First-principles data

We ran r2SCAN+rVV10 on monoclinic NbInOCl4 (C2, #5) and found that its indium 5s occupation number per atom is 1.9, its mean energy of the filled indium 5s states measured from the valence band edge is -1.92 eV, its indium 5p occupation number per atom is 0.6, its mean energy of the filled indium 5p states measured from the valence band edge is -3.28 eV, its niobium 4d occupation number per atom is 2.8 and its mean energy of the filled niobium 4d states measured from the valence band edge is -4.38 eV.
When V5Si (Cmmm) is calculated with r2SCAN, the vanadium 3d occupation number per atom is 4.0, the barycentre of the filled part of the V 3d band referenced to the Fermi energy is -1.49 eV, the silicon 3p occupation number per atom is 3.2 and the barycentre of the filled part of the Si 3p band referenced to the Fermi energy is -3.68 eV.
When Cd5O4(OH)2 (P-3m1) is calculated with r2SCAN+rVV10, the cadmium 4d occupation number per atom is 9.9, the mean energy of the filled cadmium 4d states measured from the valence band edge is -6.65 eV, the oxygen 2p occupation number per atom is 5.3, the mean energy of the filled oxygen 2p states measured from the valence band edge is -2.55 eV, the hydrogen 1s occupation number per atom is 0.3 and the mean energy of the filled hydrogen 1s states measured from the valence band edge is -6.47 eV.
We ran r2SCAN+rVV10 on triclinic Sn2BiCsBr8 (P-1, #2) and found that its cesium 5p occupation number per atom is 6.0, its mean energy of the filled cesium 5p states measured from the valence band edge is -7.38 eV, its bismuth 6s occupation number per atom is 2.0, its mean energy of the filled bismuth 6s states measured from the valence band edge is -10.11 eV, its bismuth 6p occupation number per atom is 2.0 and its tin 5s occupation number per atom is 1.9.
When RbSb2(C2O4)F5 (P212121) is calculated with r2SCAN, the carbon 2p occupation number per atom is 1.9, the mean energy of the filled carbon 2p states measured from the valence band edge is -6.85 eV, the oxygen 2p occupation number per atom is 4.7, the mean energy of the filled oxygen 2p states measured from the valence band edge is -3.85 eV, the fluorine 2p occupation number per atom is 5.6 and the mean energy of the filled fluorine 2p states measured from the valence band edge is -3.78 eV.
We ran r2SCAN on orthorhombic RhCr2Te4 (Fdd2, #43) and found that its tellurium 5p occupation number per atom is 4.3 and its barycentre of the filled part of the Te 5p band referenced to the Fermi energy is -3.57 eV.
When tetragonal Al5Cu4Fe (P4/mmm, #123) is calculated with r2SCAN, the iron 3d occupation number per atom is 7.2, the barycentre of the filled part of the Fe 3d band referenced to the Fermi energy is -1.71 eV, the copper 3d occupation number per atom is 9.7, the barycentre of the filled part of the Cu 3d band referenced to the Fermi energy is -4.52 eV, the aluminum 3p occupation number per atom is 2.5 and the barycentre of the filled part of the Al 3p band referenced to the Fermi energy is -4.72 eV.
When orthorhombic Zr6GaN4 (Cmcm, #63) is calculated with r2SCAN, the gallium 4s occupation number per atom is 1.1, the barycentre of the filled part of the Ga 4s band referenced to the Fermi energy is -7.04 eV, the gallium 4p occupation number per atom is 2.4, the barycentre of the filled part of the Ga 4p band referenced to the Fermi energy is -2.46 eV, the zirconium 4d occupation number per atom is 2.7 and the barycentre of the filled part of the Zr 4d band referenced to the Fermi energy is -3.20 eV.
We ran r2SCAN+rVV10 on tetragonal Cs10Po4S (I4/m, #87) and found that its cesium 5p occupation number per atom is 6.0, its mean energy of the filled cesium 5p states measured from the valence band edge is -8.67 eV, its polonium 6p occupation number per atom is 5.3, its mean energy of the filled polonium 6p states measured from the valence band edge is -0.27 eV, its sulfur 3p occupation number per atom is 5.4 and its mean energy of the filled sulfur 3p states measured from the valence band edge is -0.41 eV.
We ran r2SCAN+rVV10 on triclinic FeGd6Cl10 (P-1, #2) and found that its gadolinium 5d occupation number per atom is 1.8, its mean energy of the filled gadolinium 5d states measured from the valence band edge is -3.28 eV, its gadolinium 4f occupation number per atom is 7.1, its mean energy of the filled gadolinium 4f states measured from the valence band edge is -6.00 eV, its iron 3d occupation number per atom is 6.9 and its mean energy of the filled iron 3d states measured from the valence band edge is -1.77 eV.
When monoclinic Mo6AgSe6 (C2/m, #12) is calculated with r2SCAN+rVV10, the silver 4d occupation number per atom is 9.8, the barycentre of the filled part of the Ag 4d band referenced to the Fermi energy is -3.75 eV, the molybdenum 4d occupation number per atom is 5.1, the barycentre of the filled part of the Mo 4d band referenced to the Fermi energy is -2.32 eV, the selenium 4p occupation number per atom is 4.4 and the barycentre of the filled part of the Se 4p band referenced to the Fermi energy is -3.06 eV.
When tetragonal AlAu2LaGe (P4/nmm, #129) is calculated with r2SCAN, the aluminum 3p occupation number per atom is 2.3, the barycentre of the filled part of the Al 3p band referenced to the Fermi energy is -3.26 eV, the germanium 4s occupation number per atom is 1.5, the barycentre of the filled part of the Ge 4s band referenced to the Fermi energy is -8.81 eV, the germanium 4p occupation number per atom is 3.0 and the barycentre of the filled part of the Ge 4p band referenced to the Fermi energy is -3.28 eV.